First-principles data

Task: estimate the DFT (r2SCAN) result for Ba4Pu3O10 in I4/mmm.
Answer: electron density of states mass 4.9 m_e, effective density of conduction states at 300 K 2.7e+20 per cm³, distance to the next conduction band of its spin 0.00 eV, hole density of states mass 36 m_e, effective density of valence states at 300 K 5.3e+21 per cm³ and distance to the next valence band of its spin 0.00 eV

Task: estimate the r2SCAN+rVV10 result for K2NaVS4 in Pmn2_1.
Answer: electron density of states mass 1.9 m_e, effective density of conduction states at 300 K 6.6e+19 per cm³, distance to the next conduction band 0.16 eV, hole mass 2.1 m_e, hole density of states mass 3.0 m_e and effective density of valence states at 300 K 1.3e+20 per cm³

Q: What does r2SCAN+rVV10 give for C7H4O2ClF in P-1?
A: The electron density of states mass is 4.9 m_e, the effective density of conduction states at 300 K is 2.7e+20 per cm³, the distance to the next conduction band is 0.25 eV, the hole mass is 6.8 m_e, the hole density of states mass is 9.1 m_e and the effective density of valence states at 300 K is 6.9e+20 per cm³.

Task: estimate the DFT (r2SCAN) result for PbP2O6 in P2_1/c.
Answer: electron density of states mass 1.6 m_e, effective density of conduction states at 300 K 4.9e+19 per cm³, distance to the next conduction band 0.00 eV, hole mass 9.9 m_e, hole density of states mass 10 m_e and effective density of valence states at 300 K 8.5e+20 per cm³